We ran DFT-r2SCAN on the (10-14) surface of HfTiN2 in R-3m (remark: on (10−14), next to Hf) and found that its r2SCAN E_act for H2_ads dissociation is 0.55 eV, its DFT-r2SCAN reaction barrier for H2 dissociation starting from the free molecule and clean surface is 0.417 eV, its final-state energy for H2 dissociation onto adjacent sites (r2SCAN) is -0.40 eV and its r2SCAN saddle-point energy for H2 dissociation is 0.42 eV.
We ran DFT-r2SCAN on the (112) surface of BaMg6Zn2 in P4/mmm (remark: on (112), next to Ba and Mg) and found that its r2SCAN E_act for H2_ads dissociation is 0.43 eV, its DFT-r2SCAN reaction barrier for H2 dissociation starting from the free molecule and clean surface is 0.37 eV and its r2SCAN saddle-point energy for H2 dissociation is 0.37 eV.
When the (0001) surface of Nb3AlC2 in P63/mmc is calculated with DFT-r2SCAN (remark: on the Nb side of (0001), next to Nb), the r2SCAN E_act for H2_ads dissociation is 0.06 eV, the r2SCAN saddle-point energy for H2 dissociation is -0.60 eV and the final-state energy for H2 dissociation onto adjacent sites (r2SCAN) is -2.07 eV.
When a (310)-oriented Zr4CN surface in I41md is calculated with DFT-r2SCAN (remark: on (310), next to Zr), the r2SCAN E_act for H2_ads dissociation is 0.03 eV and the final-state energy for H2 dissociation onto adjacent sites (r2SCAN) is -1.23 eV.
We ran DFT-r2SCAN on a (010)-oriented Mo2Ni6P3 surface in Pmmn (remark: on the Ni side of (010), next to Ni) and found that its r2SCAN E_act for H2_ads dissociation is 0.07 eV.
We ran DFT-r2SCAN on a (131)-oriented Sc6SiSe5 surface in C2/m (remark: on (131), next to Sc and Si) and found that its r2SCAN E_act for H2_ads dissociation is 0.57 eV, its DFT-r2SCAN reaction barrier for H2 dissociation starting from the free molecule and clean surface is 0.351 eV, its final-state energy for H2 dissociation onto adjacent sites (r2SCAN) is 0.29 eV and its r2SCAN saddle-point energy for H2 dissociation is 0.35 eV.
When a (100)-oriented rock-salt scandium mononitride surface is calculated with DFT-r2SCAN (remark: on (100), next to N and Sc), the r2SCAN E_act for H2_ads dissociation is 0.60 eV, the DFT-r2SCAN reaction barrier for H2 dissociation starting from the free molecule and clean surface is 0.53 eV, the final-state energy for H2 dissociation onto adjacent sites (r2SCAN) is 0.41 eV and the r2SCAN saddle-point energy for H2 dissociation is 0.53 eV.
We ran DFT-r2SCAN on a (110)-oriented YZr2N3 surface in I4/mmm (remark: on (110), next to N and Zr) and found that its r2SCAN E_act for H2_ads dissociation is 0.39 eV, its DFT-r2SCAN reaction barrier for H2 dissociation starting from the free molecule and clean surface is 0.294 eV, its final-state energy for H2 dissociation onto adjacent sites (r2SCAN) is -0.15 eV and its r2SCAN saddle-point energy for H2 dissociation is 0.29 eV.
When a (101)-oriented melilite-type Ba2MgGe2O7 surface is calculated with DFT-r2SCAN (remark: on (101), next to Mg and O), the r2SCAN E_act for H2_ads dissociation is 0.31 eV, the DFT-r2SCAN reaction barrier for H2 dissociation starting from the free molecule and clean surface is 0.136 eV, the final-state energy for H2 dissociation onto adjacent sites (r2SCAN) is 0.09 eV and the r2SCAN saddle-point energy for H2 dissociation is 0.14 eV.
When a (110)-oriented Ca2NiAlO5 surface in Ima2 is calculated with DFT-r2SCAN (remark: on the second side of (110), next to Ca, Ni and O), the r2SCAN E_act for H2_ads dissociation is 0.45 eV, the DFT-r2SCAN reaction barrier for H2 dissociation starting from the free molecule and clean surface is 0.34 eV and the r2SCAN saddle-point energy for H2 dissociation is 0.34 eV.
When a (001)-oriented ZrTa2N surface in P4/nmm is calculated with DFT-r2SCAN (remark: on (001), next to N and Zr), the r2SCAN E_act for H2_ads dissociation is 0.65 eV, the DFT-r2SCAN reaction barrier for H2 dissociation starting from the free molecule and clean surface is 0.443 eV, the final-state energy for H2 dissociation onto adjacent sites (r2SCAN) is 0.26 eV and the r2SCAN saddle-point energy for H2 dissociation is 0.44 eV.
When the (001) surface of TlLa4Te3 in I4/mmm is calculated with DFT-r2SCAN (remark: on the TlLa2Te side of (001), next to La and Tl), the r2SCAN E_act for H2_ads dissociation is 0.77 eV, the DFT-r2SCAN reaction barrier for H2 dissociation starting from the free molecule and clean surface is 0.595 eV, the final-state energy for H2 dissociation onto adjacent sites (r2SCAN) is 0.12 eV and the r2SCAN saddle-point energy for H2 dissociation is 0.59 eV.
When the (010) surface of In5P3Te3 in Pmm2 is calculated with DFT-r2SCAN (remark: on the InTe side of (010), next to In), the r2SCAN E_act for H2_ads dissociation is 0.58 eV, the DFT-r2SCAN reaction barrier for H2 dissociation starting from the free molecule and clean surface is 0.513 eV, the final-state energy for H2 dissociation onto adjacent sites (r2SCAN) is -0.53 eV and the r2SCAN saddle-point energy for H2 dissociation is 0.51 eV.
When a (10-1)-oriented Ta11Al4 surface in P2/m is calculated with DFT-r2SCAN (remark: on the Ta3Al side of (10−1), next to Ta), the r2SCAN E_act for H2_ads dissociation is 0.00 eV and the final-state energy for H2 dissociation onto adjacent sites (r2SCAN) is -2.16 eV.
We ran DFT-r2SCAN on a (11-21)-oriented ZrCoGa surface in P-62m (remark: on the ZrCo side of (11−21), next to Co and Zr) and found that its r2SCAN E_act for H2_ads dissociation is 0.05 eV and its r2SCAN saddle-point energy for H2 dissociation is -0.25 eV.
We ran DFT-r2SCAN on a (0001)-oriented Ca3Cu2Al7 surface in R-3m (remark: on (0001), next to Al and Ca) and found that its r2SCAN E_act for H2_ads dissociation is 0.61 eV, its DFT-r2SCAN reaction barrier for H2 dissociation starting from the free molecule and clean surface is 0.513 eV, its final-state energy for H2 dissociation onto adjacent sites (r2SCAN) is -0.39 eV and its r2SCAN saddle-point energy for H2 dissociation is 0.51 eV.